When ScYSe3 in P21/m (on the lattice of ScBiSe3) is calculated with PBEsol, the calculated band gap Eg is 0.96 eV.

We ran AM05 on tetragonal KLi2VO4 in #121 and found that its calculated band gap Eg is 3.76 eV.

When orthorhombic Na2PbI4 in #65 (+2.4% biaxial (001) strain at constant perpendicular cell length) is calculated with mBJ, the calculated band gap Eg is 3.69 eV.

When Mo5IrAl2 in P-4m2 is calculated with HSE06, the calculated band gap Eg is 0.00 eV.

We ran LAK on phi-AgIn2 (biaxial ε∥ = -1%, (001) plane) and found that its calculated band gap Eg is 0.00 eV. Experiment gives unstrained AgIn2 (C16, I4/mcm) a band gap of 0 eV (a metal, no gap).

When rhombohedral Pb6CdSTe6 in #160 (biaxial ε∥ = +1.5%, (0001) plane) is calculated with r2SCAN, the calculated band gap Eg is 0.89 eV.

When rhombohedral CdB in #166 is calculated with vdW-DF-cx, the calculated band gap Eg is 0.00 eV.

We ran r2SCAN on monoclinic InAu2Sb in #6 (under uniaxial strain of -1.5% in the [010] direction) and found that its calculated band gap Eg is 0.00 eV.